DFT results

Ga2BiSb3Te9, ultrathin sheet by revTPSS (remark: doubtful) → EA 4.73 eV
WMoS2Te2, ultrathin sheet by DFT (PBEsol) → EA 3.73 eV
HAlO2, ultrathin sheet, uniaxial strain of -1.2% in the sheet plane, transverse to the shortest primitive vector by r²SCAN+D4 → EA 0.97 eV
BiCl3, sheet, on the lattice of YCl3 by hybrid DFT (HSE06) → EA 4.05 eV
MoSSe, ultrathin sheet by MS2 (remark: doubtful) → EA 3.82 eV
Sn2SSe, sheet by DFT (PBEsol) → EA 3.35 eV
Sb2Se3, ultrathin sheet by TPSS → EA 4.91 eV
SnGeTe2, ultrathin sheet, +2% in-plane biaxial strain by hybrid DFT (HSE06) (remark: doubtful) → EA 3.16 eV
InGaS3, sheet by HSE03 (remark: doubtful) → EA 5.78 eV
BiSbTe3, ultrathin sheet, +1.5% in-plane biaxial strain by DFT (PBE) → EA 4.64 eV
GeSb2Te4, ultrathin sheet, +1.5% in-plane biaxial strain by HSE06@PBE (remark: doubtful) → EA 4.16 eV
SnSSe, ultrathin sheet by DFT (PBE) (remark: doubtful) → EA 5.30 eV
MoS2, ultrathin sheet by HSE06+SOC → EA 4.03 eV
Al2SeS, ultrathin sheet, with the lattice vectors of Ga2SeS by DFT (PBEsol) (remark: doubtful) → EA 4.08 eV
Ge2BiSb3Te8, ultrathin sheet by PW91 (remark: doubtful) → EA 4.30 eV
InGaTe2, sheet by TPSS (remark: doubtful) → EA 3.98 eV
PtS2, ultrathin sheet by DFT (PBE) → EA 4.62 eV
Cu2WS2Se2, sheet, +1.6% biaxial strain in its plane by DFT (PBE) (remark: doubtful) → EA 4.20 eV
InGaSSe, ultrathin sheet, uniaxial Δa/a_0 = +1%, with a the shortest lattice vector by HSE03 (remark: doubtful) → EA 4.42 eV
HgBiSe2S, ultrathin sheet by PW91 → EA 4.61 eV
SnCdSe2, ultrathin sheet, uniaxial Δa/a_0 = +1.5%, with a the shortest lattice vector by DFT (PBE) (remark: doubtful) → EA 4.23 eV
As, ultrathin sheet by hybrid DFT (HSE06) → EA 3.63 eV
Bi5SbTe9, ultrathin sheet, +0.5% in-plane biaxial strain by HSEsol → EA 4.47 eV
BN, ultrathin sheet by PW91 → EA 1.19 eV
VTeSe, ultrathin sheet by DFT (PBE) (remark: doubtful) → EA 4.76 eV
ZrPtS2Se2, ultrathin sheet, ε_xx = +4.5%, other strain components zero, x ∥ shortest lattice vector by HSE06@PBE (remark: doubtful) → EA 5.09 eV
InBr, ultrathin sheet by DFT (PBE) → EA 2.64 eV
SnHgSeTe, ultrathin sheet by DFT (r2SCAN) (remark: doubtful) → EA 4.51 eV
In6TeS5, sheet, -1.5% uniaxial strain along a shortest lattice vector by r²SCAN+rVV10 (remark: doubtful) → EA 4.15 eV
CdBr2, ultrathin sheet by hybrid DFT (HSE06) → EA 3.55 eV
InTe, ultrathin sheet, +2% in-plane biaxial strain by PW91 → EA 4.36 eV
In2TeSe, ultrathin sheet, +0.75% in-plane biaxial strain by DFT (PBEsol) (remark: doubtful) → EA 4.27 eV